1. TaO2I (Imm2): r²SCAN, of the electrons alone, at long wavelengths Δn 0.282, index of refraction (n) 2.445
2. PbAl2S4 (lead aluminum sulfide) (I4): HSE06 calculated energy gap 3.1 eV